DFT-LDA gives a neutral Te self-interstitial in monoclinic Hf4Se5Te3 [Pm] (24-atom cell, chemical potentials of the pure elements) (remark: doubtful: it includes the strain energy of another functional's geometry) a defect formation energy of 2.0 eV.
MS-PBEl gives a neutral vacant Ca site (4-fold site) in triclinic Ca3Cu8Ga3 [P-1] (28-atom cell, chemical potentials of the pure elements) (remark: doubtful: it includes the strain energy of another functional's geometry) a defect formation energy of 2.6 eV.
mBEEF predicts that a neutral vacant O site (3-fold site) in orthorhombic LiMnO4P [Cmcm] (28-atom cell, chemical potentials of the pure elements) (remark: not the ground state; doubtful: it includes the strain energy of another functional's geometry) has a defect formation energy of 5.1 eV.
SG4 predicts that a neutral Al vacancy in Mg3CuAl3Ge2 [P31m] (27-atom cell, from the pure elements) (remark: doubtful: it includes the strain energy of another functional's geometry) has a defect formation energy of 1.0 eV.
PBEsol+D3 gives a neutral vacant As site in monoclinic AsGa2P [P21/m] (32-atom cell, chemical potentials of the pure elements) (remark: doubtful: it includes the strain energy of another functional's geometry) a defect formation energy of 2.4 eV.
HSE predicts that a neutral vacant In site (next to 12 Ag) in monoclinic Ag10In3Sb2Sn [Pm] (32-atom cell, chemical potentials of the pure elements) (remark: doubtful: it includes the strain energy of another functional's geometry) has a defect formation energy of 0.4 eV.
SCAN+rVV10 gives a neutral Nb antisite on the Co site (next to 4 Co, 2 Cr and 6 Nb) in orthorhombic CoCrNb [Amm2] (36-atom cell, chemical potentials of the pure elements) (remark: doubtful: it includes the strain energy of another functional's geometry) a defect formation energy of 0.8 eV.
MS-PBEl gives a neutral vacant Au site in tetragonal AuPt [P4/nmm] (36-atom simulation cell, Au-rich chemical potentials) (remark: doubtful: it includes the strain energy of another functional's geometry) a defect formation energy of 0.9 eV.
PET-OMAD-S (machine-learned potential) predicts that a neutral vacant Pd site (next to 2 In, 8 Pd and 2 Ti) in tetragonal InPd6Ti [P4/mmm] (32-atom cell, chemical potentials of the pure elements) has a defect formation energy of 1.8 eV.
PET-OMat-S (machine-learned potential) gives a neutral vacant Pd site (next to 1 Co and 11 Pd) in tetragonal CoPd8 [I4/mmm] (27-atom simulation cell, Pd-rich chemical potentials) a defect formation energy of 1.4 eV.
rMS-RPBEl gives a neutral vacant Cu site (site 5 of 6) in monoclinic Cu8Mg3Zn [Cm] (36-atom cell, chemical potentials of the pure elements) (remark: doubtful: it includes the strain energy of another functional's geometry) a defect formation energy of 1.0 eV.
HSE gives neutral interstitial B in monoclinic CHf2N3Nb2 [P2/m] (32-atom cell, chemical potentials of the pure elements) (remark: doubtful: it includes the strain energy of another functional's geometry) a defect formation energy of 2.8 eV.
PET-OMat-S (machine-learned potential) gives a neutral vacant Sm site in tetragonal KNaNbO5Sm [P4/nmm] (36-atom cell, chemical potentials of the pure elements) a defect formation energy of 12.4 eV.
BEEF-vdW gives a neutral vacant Sn site in monoclinic MnSe4Sn [C2/m] (36-atom cell, chemical potentials of the pure elements) (remark: doubtful: it includes the strain energy of another functional's geometry) a defect formation energy of 2.8 eV.
MACE-MPA-0 (machine-learned potential) gives a neutral W antisite on the As site (next to 3 Mo and 1 P) in monoclinic As2Mo3P6W [Cm] (36-atom cell, chemical potentials of the pure elements) a defect formation energy of 2.7 eV.
PET-OMat-S (machine-learned potential) gives a neutral vacant In site (site 2 of 5) in monoclinic In5N2P3 [Cm] (30-atom cell, chemical potentials of the pure elements) a defect formation energy of 2.0 eV.
SevenNet-0+D3(BJ) (machine-learned potential) gives a neutral vacant B site (site 1 of 2) in trigonal BGa2P3 [P3m1] (48-atom cell, chemical potentials of the pure elements) a defect formation energy of 0.8 eV.
HSE gives a neutral vacant Si site in tetragonal Al4PdSi [I41/amd] (48-atom cell, chemical potentials of the pure elements) (remark: doubtful: it includes the strain energy of another functional's geometry) a defect formation energy of 1.0 eV.
GGA-PBEsol gives a neutral Ni-on-Al antisite in LaPtNiAl [R3m] (32-atom cell, from the pure elements) a defect formation energy of 1.1 eV.
r²SCAN predicts that a neutral Se-on-S antisite (next to 2 Cd and 2 Mg) in MgCdSSe [Cm] (36-atom cell, from the pure elements) has a defect formation energy of 0.3 eV.
LAK gives a neutral Sr vacancy in Sr3MgO [Pm-3m] (40-atom cell, from the pure elements) (remark: doubtful: it includes the strain energy of another functional's geometry) a defect formation energy of 1.3 eV.
r²SCAN predicts that a neutral Se vacancy (6-fold site) in Ca6YSe8 [Fm-3m] (30-atom cell, from the pure elements) has a defect formation energy of 1.8 eV.
GGA-PBEsol gives a neutral vacant Sn site (next to 6 Ni) in hexagonal InNi3Sn5 [P6/mmm] (27-atom cell, chemical potentials of the pure elements) (remark: doubtful: it relaxed to a cell whose proportions differ from the given one's by over 8%) a defect formation energy of 2.3 eV.
GGA-PBEsol predicts that a neutral Nb antisite on the Rh site (site 1 of 4) in triclinic Nb3Rh7 [P-1] (30-atom simulation cell, Nb-rich chemical potentials) has a defect formation energy of 0.4 eV.
HSE gives a neutral Zn interstitial in Y2ScZn [P4mm] (32-atom cell, from the pure elements) (remark: doubtful: it includes the strain energy of another functional's geometry) a defect formation energy of 0.6 eV.
r²SCAN predicts that a neutral vacant C site (next to 4 Nb and 2 Ti) in triclinic C6Nb4TaTi [P1] (36-atom cell, chemical potentials of the pure elements) has a defect formation energy of 0.5 eV.
optB86b-vdW gives a neutral Ge self-interstitial in hexagonal AsGeLa2Ni2 [P-6m2] (24-atom cell, chemical potentials of the pure elements) (remark: doubtful: it includes the strain energy of another functional's geometry) a defect formation energy of 0.4 eV.
r²SCAN predicts that a neutral vacant As site (site 2 of 2) in monoclinic As3In5S3 [Pm] (33-atom cell, chemical potentials of the pure elements) has a defect formation energy of 2.7 eV.
GGA-PBEsol predicts that a neutral vacant Sb site (site 2 of 4) in triclinic Ga6InSb7 [P1] (28-atom cell, chemical potentials of the pure elements) (remark: doubtful) has a defect formation energy of 2.8 eV.
DFT-LDA predicts that a neutral vacant Si site in a sheet of BiSiTe3 (30-atom cell, chemical potentials of the pure elements) (remark: doubtful: it includes the strain energy of another functional's geometry) has a defect formation energy of 2.0 eV.
r²SCAN gives a neutral F self-interstitial in trigonal CsF6NaPb [P312] (27-atom cell, chemical potentials of the pure elements) a defect formation energy of 0.3 eV.
r²SCAN predicts that a neutral Y vacancy in YMnRuC2 [I-4m2] (25-atom cell, from the pure elements) (remark: doubtful: it relaxed to a cell whose proportions differ from the given one's by over 8%) has a defect formation energy of 2.1 eV.